[GGA-PBEsol] NbW (space group Pm-3m, no. 221): bulk modulus = 252 GPa